First-principles data

Sr2AgRhO6 (P21/c) was studied in r2SCAN, where its formation energy equals -1.57 eV/atom.

Sc2Pd4InSn (R-3m) was studied in r2SCAN, where its formation energy equals -0.89 eV/atom.

WFeP (P21/m) was studied in r2SCAN, where its formation energy equals -0.26 eV/atom.

Within r2SCAN, LaZrTiIr2 (I-4m2, no. 119) is found to have a formation energy of -0.84 eV/atom.

Within r²SCAN+rVV10, KMgScTe3 (P21/m) is found to have a formation energy of -1.29 eV/atom.

Sc6SiTe2 (Pnma, no. 62) was studied in r2SCAN, where its formation energy equals -0.87 eV/atom.

Within r²SCAN+U+rVV10, C5H6MnN2O6 (P21/c) is found to have a formation energy of -0.84 eV/atom.

Within r²SCAN+rVV10, TlAgHfSe3 (P21/m, no. 11) is found to have a formation energy of -0.94 eV/atom.

Within r2SCAN, Sc4Si3 (I-43d, no. 220) is found to have a formation energy of -0.77 eV/atom.

Cs2AgClF8 (Immm, no. 71) was studied in r2SCAN, where its formation energy equals -1.74 eV/atom.

Within r2SCAN, RuIrCu (P4/nmm, no. 129) is found to have a formation energy of 0.04 eV/atom.

EuMgPb (Pnma) was studied in r2SCAN, where its formation energy equals -0.59 eV/atom.

Within r²SCAN+U, MgFe2O(PO4)2 (Pnma, no. 62) is found to have a formation energy of -2.33 eV/atom.

Within r2SCAN, VMn11Ga2Al2 (R-3m, no. 166) is found to have a formation energy of -0.21 eV/atom.

Within r²SCAN+U+rVV10, Cs2CdMnCl6 (Fm-3m) is found to have a formation energy of -1.89 eV/atom.

Within r²SCAN+U, Ca2MnO3 (P-3m1, no. 164) is found to have a formation energy of -2.83 eV/atom.